Q: What does r²SCAN give for Mg2ZrRh2 (Cmmm)?
A: The ⟨q_Bader⟩(Mg) is 1.24 e, the ⟨q_Bader⟩(Zr) is 1.64 e and the ⟨q_Bader⟩(Rh) is -2.06 e.

Q: What does r²SCAN+rVV10 give for KBeInF4 (P21/m)?
A: The ⟨q_Bader⟩(K) is 0.90 e, the ⟨q_Bader⟩(Be) is 1.78 e, the ⟨q_Bader⟩(In) is 0.87 e and the ⟨q_Bader⟩(F) is -0.89 e.

Task: estimate the r²SCAN result for NiRh3Pt4 (I4/mmm).
Answer: ⟨q_Bader⟩(Ni) 0.47 e, ⟨q_Bader⟩(Rh) 0.17 e and ⟨q_Bader⟩(Pt) -0.25 e

Q: What does r²SCAN+rVV10 give for silver cadmium chloride (Ag2Cd3Cl8) (C2/m)?
A: The ⟨q_Bader⟩(Ag) is 0.58 e, the ⟨q_Bader⟩(Cd) is 1.22 e and the ⟨q_Bader⟩(Cl) is -0.60 e.

Task: estimate the r²SCAN result for 6H-perovskite Ba3NdO9Ru2 (P63/mmc).
Answer: ⟨q_Bader⟩(Ba) 1.61 e, ⟨q_Bader⟩(Nd) 2.16 e, ⟨q_Bader⟩(Ru) 1.94 e and ⟨q_Bader⟩(O) -1.21 e

Q: What does r²SCAN give for Na3WN3 (Cc)?
A: The ⟨q_Bader⟩(Na) is 0.85 e, the ⟨q_Bader⟩(W) is 2.34 e and the ⟨q_Bader⟩(N) is -1.63 e.

Q: What does r²SCAN give for intermetallic ZrNiIn (P-62m)?
A: The ⟨q_Bader⟩(Zr) is 1.50 e, the ⟨q_Bader⟩(Ni) is -1.18 e and the ⟨q_Bader⟩(In) is -0.32 e.

Q: What does r²SCAN+rVV10 give for CrP2RbS6Se (C2)?
A: The ⟨q_Bader⟩(Rb) is 0.86 e, the ⟨q_Bader⟩(Cr) is 1.42 e, the ⟨q_Bader⟩(P) is 1.44 e, the ⟨q_Bader⟩(Se) is -0.29 e and the ⟨q_Bader⟩(S) is -0.81 e.